(110) orthorhombic Bi3InS6 surface [Cmc2_1, orthorhombic], S-terminated, with Bi beneath by r²SCAN+rVV10 -> computed Eg,surf 1.58 eV